First-principles data

## PbSiCSn (Cm)
AM05 results
electronic density of states near the Fermi level (within about 0.4 eV): 0.329 states/eV per atom

## TaSi3C4 (P3m1)
GFN1-xTB (tight binding) results
remark: doubtful: the average over energy may be far from the value at the Fermi level itself, and can even change the other way
electronic density of states near the Fermi level (within about 0.4 eV): 0.332 states/eV per atom

## W2Ni3Si Laves phase, -1.5% uniaxial strain along [0001]
r2SCAN+rVV10 results
electronic density of states near the Fermi level (within about 0.4 eV): 0.861 states/eV per atom
energy difference ΔE with respect to the unstrained lattice: 4.002 meV/atom
uniaxial tensile stress (negative in compression): -7.277 GPa

## Hf4Ni7Ge6 (Im-3m), +1.6% uniaxial strain along [001], other dimensions held
DFT-PBEsol results
electronic density of states near the Fermi level (within about 0.4 eV): 0.746 states/eV per atom
energy difference ΔE with respect to the unstrained lattice: 2.630 meV/atom
uniaxial tensile stress (negative in compression): 3.947 GPa

## W2HfVS8 (Pmm2)
rSCAN results
electronic density of states near the Fermi level (within about 0.4 eV): 0.426 states/eV per atom

## tetragonal pentamolybdenum trisilicide, +4.5% biaxial strain in the (110) plane, other dimensions held
DFT-PBEsol results
electronic density of states near the Fermi level (within about 0.4 eV): 0.727 states/eV per atom
energy difference ΔE with respect to the unstrained lattice: 92.26 meV/atom
average in-plane stress (tensile positive): 21.04 GPa

## AuPd2NiSi4 (Pm)
DFT-r2SCAN results
electronic density of states near the Fermi level (within about 0.4 eV): 0.324 states/eV per atom

## Tl5Bi3 (I4/mcm), +1.5% uniaxial strain along [100], other dimensions held
DFT (LDA) results
electronic density of states near the Fermi level (within about 0.4 eV): 0.530 states/eV per atom
energy difference ΔE with respect to the unstrained lattice: 1.199 meV/atom
uniaxial tensile stress (negative in compression): 0.825 GPa

## ferrous chloride (C2/m), on the lattice of MnCl2
optB86b-vdW results
remark: doubtful
electronic density of states near the Fermi level (within about 0.4 eV): 0.976 states/eV per atom

## Ti2NbMoS8 (C2/m)
DFT-PBE results
electronic density of states near the Fermi level (within about 0.4 eV): 0.478 states/eV per atom

## Sn4GeSi7 (Cm)
DFT-r2SCAN results
electronic density of states near the Fermi level (within about 0.4 eV): 0.105 states/eV per atom

## Sn3Mo3C4Ge2 (P3m1)
r2SCAN+rVV10 results
remark: doubtful: the average over energy may be far from the value at the Fermi level itself, and can even change the other way
electronic density of states near the Fermi level (within about 0.4 eV): 0.348 states/eV per atom